Simulation summary

r2SCAN meta-GGA predicts that a neutral Ge vacancy (VGe) in ZnAl2GeN4 (I-42m, tetragonal) (Ge-rich conditions) has an E_form of 8.35 eV.